ωB97M-V/C-PCM//B3LYP-D4 predicts that the aqueous cleavage of the Si-N bond of Si(OPO(OH)2)(OH)2-NHSiH3 (a cluster model of nitride in phosphoric acid) by HF2⁻ (3 further explicit waters, etchant at 1 mol/L, associative path) (remark: this method missed its lab check) has a Gibbs free energy of the product complex relative to the separated reactants at 25 °C of -68.2 kJ/mol.

ωB97M-V/C-PCM//B3LYP-D4 gives the aqueous cleavage of the Ge-O bond of Ge(OGeH3)(OH)2-OGeH3 (a cluster model of GeO2) by HF (3 further explicit waters, etchant at 1 mol/L, associative path) (remark: this method missed its lab check) a Gibbs free energy of the product complex relative to the separated reactants at 25 °C of 13.9 kJ/mol.